Calculated properties

beta-gallium sesquioxide, Li–S complex (Li<sub>i</sub>–S<sub>O</sub>), charge +1, on the O site with 3 Ga at 1.84 to 1.94 Å, atom: Ga with 3 O at 1.82 to 1.85 Å and 1 S at 2.17 Å, 2.2 Å from the defect by r2SCAN ΔSCF (remark: such values missed their lab check, which had only other elements) -> Ga 2p binding energy shift with respect to the corresponding site in the pristine bulk 0.37 eV, Ga 2p BE shift referenced to the mean over Ga sites in the pristine host 0.42 eV, initial-state term of ΔE<sub>B</sub>(Ga 2p) (defective minus perfect crystal, same site) 0.65 eV, final-state relaxation contribution to the Ga 2p BE shift from the perfect-lattice value at the same site -0.28 eV
In-Ga-Zn oxide (amorphous, 3:2:1 metal atomic ratio), metal with a share of the trapped electrons at interstitial H (charge -1; with two electrons trapped on metals) by LAK ΔSCF on r2SCAN geometries (remark: not checked against measurements; a learned potential made the glass; without the cell's charged background, about 0.2 eV higher per unit of positive charge; most sites may ionize in a larger cell; some sites aren't minima in HSE06; some sites include a lasting rearrangement of the glass; most sites are probably less stable than at charge +1) -> mean Ga 2p core-level binding-energy shift over 5 Ga sites (relative to the Ga mean in the defect-free film) -0.82 eV, Ga 2p XPS binding-energy shift from the element's average in the defect-free film (lowest of 5 sites occupied by Ga) -1.41 eV, Ga 2p chemical shift with respect to the average Ga 2p binding energy in the defect-free film, highest of 5 sites where that atom is gallium -0.43 eV
amorphous In-Ga oxide (In:Ga = 1:2), Ga atom (neighbours O at 1.88, 1.89, 1.93 and 2.16 Å; H at 1.61 Å; nearest metal In at 2.99 Å; 1.61 Å from the defect) at an O vacancy holding two H (charge 0; as two H on metals; the missing O was bonded to 3 Ga; nearest metals Ga at 1.9 Å, Ga at 2.3 Å, Ga at 2.7 Å, Ga at 3.0 Å and Ga at 3.3 Å) by LAK ΔSCF on r2SCAN geometries (remark: not checked against measurements; a learned potential made the glass; includes a lasting rearrangement of the glass) -> ΔE<sub>B</sub>(Ga 2p) with respect to the pristine-film Ga average -0.32 eV
coherent epitaxial film of Al<sub>0.25</sub>Ga<sub>0.75</sub>N on the (0001) surface of GaN, Ga atom (bonded to 4 N at 1.91 to 1.95 Å; 3.8 Å from the defect's centre; 1.0 Å into the GaN from the interface at the Ga face (0001) of GaN) at interstitial H (charge -1; 2.3 Å into the Al0.25Ga0.75N from the interface at the Ga face (0001) of GaN) in a stack by HSE06 ΔSCF (remark: atoms' shifts narrowly missed their lab check; one small model of the interface; the alloy is an ordered stand-in) -> Ga 2p XPS chemical shift relative to the average binding energy inside defect-free GaN -0.42 eV